r2SCAN predicts that ordered NiGe0.25Si0.75 (P21/m, monoclinic) (at T = 300 K) (remark: metallic, and in good metals electrons carry most of the heat; the lattice part leaves out scattering by electrons, so may be too high) has an electronic thermal conductivity at 300 K from the Wiedemann–Franz law (PBEsol) of 74 W/(m·K), a phononic part of the thermal conductivity for heat flow along the crystallographic a axis of 8.5 W/(m·K), a lattice thermal conductivity along the b axis of 7.5 W/(m·K) and a c-axis lattice thermal conductivity of 7.7 W/(m·K).
r2SCAN gives MoNi4 (I4/m, tetragonal) (at T = 300 K) (remark: metallic, and in good metals electrons carry most of the heat; the lattice part leaves out scattering by electrons, so may be too high) an electronic thermal conductivity κe at 300 K estimated using the Wiedemann-Franz law of 22 W/(m·K), a lattice thermal conductivity κL of 20 W/(m·K), an isotopically pure lattice thermal conductivity of 23 W/(m·K), a lattice thermal conductivity at a grain size of 100 nm of 15 W/(m·K), a phonon thermal diffusivity of 5.8 mm²/s, a constant-volume heat capacity of 3.37 MJ/(m³ K) and an anharmonic phonon linewidth as a percentage of phonon frequency (weighted by heat capacity) of 0.57.
r2SCAN predicts that ZrSi2 (Cmcm) (at 300 K) (remark: metallic, and in good metals electrons carry most of the heat; the lattice part leaves out scattering by electrons, so may be too high) has an electronic thermal conductivity κe at 300 K estimated using the Wiedemann-Franz law of 43 W/(m·K), a lattice thermal conductivity κL of 23 W/(m·K), an isotopically pure lattice thermal conductivity of 25 W/(m·K), a lattice thermal conductivity at a grain size of 100 nm of 14 W/(m·K), a phonon thermal diffusivity of 10 mm²/s, a constant-volume heat capacity of 2.16 MJ/(m³ K) and an anharmonic phonon linewidth as a percentage of phonon frequency (weighted by heat capacity) of 0.55. Measurements on ZrSi2 (Cmcm) find a thermal conductivity of 0.15 W/(cm K) (orthorhombic).
r2SCAN predicts that Ir2Si (Pnma, orthorhombic) (at T = 300 K) (remark: metallic, and in good metals electrons carry most of the heat; the lattice part leaves out scattering by electrons, so may be too high) has an electronic thermal conductivity κe at 300 K estimated using the Wiedemann-Franz law of 16 W/(m·K), a lattice thermal conductivity along the a axis within a single 100 nm grain of 4.3 W/(m·K), an intragranular κ_lat along the b axis (grain size 100 nm) of 5.8 W/(m·K) and an intragrain lattice thermal conductivity along c for a grain size of 100 nm of 2.8 W/(m·K).
r2SCAN predicts that orthorhombic GeNi (Pnma, orthorhombic) (at T = 300 K) (remark: metallic, and in good metals electrons carry most of the heat; the lattice part leaves out scattering by electrons, so may be too high) has an electronic thermal conductivity κe at 300 K estimated using the Wiedemann-Franz law of 67 W/(m·K), a lattice thermal conductivity κL of 7.1 W/(m·K), an isotopically pure lattice thermal conductivity of 7.3 W/(m·K), a lattice thermal conductivity at a grain size of 100 nm of 5.2 W/(m·K), a phonon thermal diffusivity of 2.4 mm²/s, a constant-volume heat capacity of 2.90 MJ/(m³ K) and an anharmonic phonon linewidth as a percentage of phonon frequency (weighted by heat capacity) of 1.3.
r2SCAN gives CuAu-I-type MnPd (at T = 300 K) (remark: metallic, and in good metals electrons carry most of the heat; the lattice part leaves out scattering by electrons, so may be too high) an electronic thermal conductivity at 300 K from the Wiedemann–Franz law (PBEsol) of 61 W/(m·K), a lattice thermal conductivity κL of 13 W/(m·K), an isotopically pure lattice thermal conductivity of 14 W/(m·K), a lattice thermal conductivity at a grain size of 100 nm of 10 W/(m·K), a phonon thermal diffusivity of 5.0 mm²/s, a constant-volume heat capacity of 2.67 MJ/(m³ K) and an anharmonic phonon linewidth as a percentage of phonon frequency (weighted by heat capacity) of 0.78.
r2SCAN gives MnP-type NiSi (Pnma, orthorhombic) (at T = 300 K) (remark: metallic, and in good metals electrons carry most of the heat; the lattice part leaves out scattering by electrons, so may be too high) an electronic thermal conductivity κe at 300 K estimated using the Wiedemann-Franz law of 79 W/(m·K), a lattice thermal conductivity κL of 12 W/(m·K), an isotopically pure lattice thermal conductivity of 12 W/(m·K), a lattice thermal conductivity at a grain size of 100 nm of 7.7 W/(m·K), a phonon thermal diffusivity of 3.8 mm²/s, a constant-volume heat capacity of 3.02 MJ/(m³ K) and an anharmonic phonon linewidth as a percentage of phonon frequency (weighted by heat capacity) of 0.99.
r2SCAN gives MAX-phase GaNTi2 (at T = 300 K) (remark: metallic, and in good metals electrons carry most of the heat; the lattice part leaves out scattering by electrons, so may be too high) an electronic thermal conductivity κe at 300 K estimated using the Wiedemann-Franz law of 33 W/(m·K), a phononic part of the thermal conductivity for heat flow along the crystallographic a axis of 20 W/(m·K), a lattice thermal conductivity along the b axis of 20 W/(m·K) and a c-axis lattice thermal conductivity of 13 W/(m·K).
r2SCAN gives delta-Al3FeSi2 (Pbcn, orthorhombic) (at T = 300 K) (remark: metallic, and in good metals electrons carry most of the heat; the lattice part leaves out scattering by electrons, so may be too high) an electronic thermal conductivity κe at 300 K estimated using the Wiedemann-Franz law of 9.9 W/(m·K), a phononic part of the thermal conductivity for heat flow along the crystallographic a axis of 6.1 W/(m·K), a lattice thermal conductivity along the b axis of 6.0 W/(m·K) and a c-axis lattice thermal conductivity of 5.8 W/(m·K).
r2SCAN gives Nb2C (Pnma) (at 300 K) (remark: metallic, and in good metals electrons carry most of the heat; the lattice part leaves out scattering by electrons, so may be too high) an electronic thermal conductivity κe at 300 K estimated using the Wiedemann-Franz law of 20 W/(m·K), a phononic part of the thermal conductivity for heat flow along the crystallographic a axis of 57 W/(m·K), a lattice thermal conductivity along the b axis of 200 W/(m·K) and a c-axis lattice thermal conductivity of 52 W/(m·K). Measurements on Nb2C (hcp, P63/mmc) find a thermal conductivity of 17 W/(m K) (296 K).
r2SCAN predicts that V2GaC (P63/mmc) (at 300 K) (remark: metallic, and in good metals electrons carry most of the heat; the lattice part leaves out scattering by electrons, so may be too high) has an electronic thermal conductivity κe at 300 K estimated using the Wiedemann-Franz law of 34 W/(m·K), a phononic part of the thermal conductivity for heat flow along the crystallographic a axis of 26 W/(m·K), a lattice thermal conductivity along the b axis of 26 W/(m·K) and a c-axis lattice thermal conductivity of 14 W/(m·K).
r²SCAN+rVV10 gives monoclinic NbTe2 (C2/m, monoclinic) (at T = 300 K) (remark: metallic, and in good metals electrons carry most of the heat; the lattice part leaves out scattering by electrons, so may be too high) a Wiedemann-Franz electronic thermal conductivity κel at 300 K in PBEsol with spin-orbit coupling of 7.5 W/(m·K), a lattice thermal conductivity κL of 5.1 W/(m·K), an isotopically pure lattice thermal conductivity of 5.1 W/(m·K), a lattice thermal conductivity at a grain size of 100 nm of 3.3 W/(m·K), a phonon thermal diffusivity of 3.4 mm²/s, a constant-volume heat capacity of 1.49 MJ/(m³ K) and an anharmonic phonon linewidth as a percentage of phonon frequency (weighted by heat capacity) of 1.1. Experimentally, it has a thermal conductivity of 0.019 W/(cm K) (ceramic, 300 K, sintered bar).